Simulation summary

crystal & symmetry & case & functional & electron affinity (EA) [eV] \\
\hline
aragonite-type PbCO$_3$ (010) surface & - & 5.2-Å-thick slab & HSE06@PBE & 2.48 \\
Al1 O4 Ta1 (110) surface & C2/m, monoclinic & 10.9-Å-thick slab & PBE & 3.21 \\